Computed values

Calculations on Nb3Te4 (P63/m) with DFT-PBE yield a ΔEf of -0.48 eV per atom.

With PET-OMat-S (machine-learned potential), we obtain for Ta2VC3 (I4/mmm) a ΔEf of -0.56 eV per atom.